Simulation summary

Task: estimate the B3LYP-D4/C-PCM result for the second transition state in the aqueous cleavage of the Ge-Si bond of Ge(OH)F2-SiH3 (a cluster model of SiGe) by water (3 further explicit waters, in pure water, associative path; at this point: Ge-Si breaks and H transfer).
Answer: r(Ge–Si_leaving) 2.663 Å and magnitude of the imaginary vibrational frequency 1180 cm^-1

Q: What does B3LYP-D4/C-PCM give for the second intermediate in the aqueous oxidation of the Ge-Si bond of Ge(SiH3)(OH)2-SiH3 (a cluster model of SiGe) by H2O2 (no further explicit waters, etchant at 1 mol/L, multistep oxidation; at this point: with the bond whole)?
A: The r(Ge–Si_leaving) is 2.445 Å.

Q: What does B3LYP-D4/C-PCM give for the third transition state in the aqueous oxidation of the Ge-Si bond of Ge(OH)3-SiH3 (a cluster model of SiGe) by H2O2 with F⁻ (3 further explicit waters, etchant at 1 mol/L, its parts already together, multistep oxidation; at this point: Si-O forms and H transfer)?
A: The r(Ge–Si_leaving) is 5.192 Å and the magnitude of the imaginary vibrational frequency is 559 cm^-1.

Task: estimate the B3LYP-D4/C-PCM result for the second saddle point along the reaction path for Ge–Si bond rupture by HF in water-solvated Ge(SiH₃)(OH)₂-SiH₃ (cluster model for SiGe) (4 further explicit waters, etchant at 1 mol/L, direct path with no adduct; at this point: 2 H transfers).
Answer: r(Ge–Si_leaving) 4.080 Å and magnitude of the imaginary vibrational frequency 1138 cm^-1

Task: estimate the B3LYP-D4/C-PCM result for the second transition state in the aqueous cleavage of the Ge-Si bond of GeH2-Si on an edge of a ten-atom cage cut from silicon and capped with H, as on a (100) face, with Si elsewhere (a cluster model of SiGe) by water (3 further explicit waters, in pure water, direct path with no adduct; at this point: H transfer).
Answer: r(Ge–Si_leaving) 4.386 Å and magnitude of the imaginary vibrational frequency 742 cm^-1

Q: What does B3LYP-D4/C-PCM give for the first transition state in the aqueous oxidation of the Ge-Si bond of GeH(SiH3)2-SiH3 (a cluster model of SiGe) by H2O2 with NH3 (3 further explicit waters, etchant at 1 mol/L, its parts already together, multistep oxidation; at this point: Si-O forms)?
A: The r(Ge–Si_leaving) is 2.387 Å and the magnitude of the imaginary vibrational frequency is 59 cm^-1.